Simulation summary

Zn<sub>5</sub>SeTe<sub>4</sub> (space group Imm2, #44); Stillinger-Weber (force field) (remark: without LO-TO splitting); highest zone-center phonon frequency 307 cm⁻¹
TaNbSi (space group P3m1, #156); MACE-MPA-0 (machine-learned potential) (remark: without LO-TO splitting); highest zone-center phonon frequency 304 cm⁻¹
NiCuAl (space group I4mm, #107); PBEsol (remark: without LO-TO splitting); highest zone-center phonon frequency 314 cm⁻¹
K<sub>5</sub>Sr<sub>2</sub>Bi<sub>3</sub> (space group I4/mmm, #139); PBEsol (remark: without LO-TO splitting); highest zone-center phonon frequency 127 cm⁻¹
ReCoP (space group Pnma, #62); SevenNet-l3i5 (machine-learned potential) (remark: without LO-TO splitting); highest zone-center phonon frequency 431 cm⁻¹
HfCoNiSi<sub>2</sub> (space group I-4m2, #119); SevenNet-l3i5 (machine-learned potential) (remark: without LO-TO splitting); highest zone-center phonon frequency 491 cm⁻¹
MgSnCTe (space group R3m); PET-OMat-S (machine-learned potential) (remark: without LO-TO splitting); highest zone-center phonon frequency 486 cm⁻¹
Y<sub>3</sub>Si<sub>2</sub>I (space group P-3m1, #164); PET-OMat-S (machine-learned potential) (remark: without LO-TO splitting); highest zone-center phonon frequency 281 cm⁻¹